crystal & space group & case & functional & γ$_{surf}$ [J m⁻²] \\
\hline
IrBaAs$_{2}$(001) surface & Cmcm & 9.0 Å film & r²SCAN+D3(BJ) & 0.89 \\